r2SCAN predicts that trigonal LuAgTe$_2$ (P3m1) has a formation energy per atom of -0.99 eV per atom. r2SCAN gives tetragonal Y$_5$Ni$_2$In (I4/mcm) a formation energy per atom of -0.37 eV per atom. HSE06+D3 predicts that SnI2 (P-3m1) has a formation energy per atom of -0.52 eV per atom. When SnI2 (C2/m) is measured, the formation enthalpy is -34.7 kcal/mol (298 K). PBE gives LaZrBi (P4/nmm) a formation energy per atom of -0.60 eV per atom. r2SCAN predicts that monoclinic Li$_5$Cr$_3$O$_7$ (P2$_1$/m) has a formation energy per atom of -2.32 eV per atom. r2SCAN gives orthorhombic DyThAsS$_2$ (Pnma) a formation energy per atom of -2.03 eV per atom. r²SCAN+rVV10 predicts that KCuTe (P4/nmm) has a formation energy per atom of -0.62 eV per atom. r²SCAN+rVV10 predicts that NaCaScBr6 (Cc) has a formation energy per atom of -2.01 eV per atom.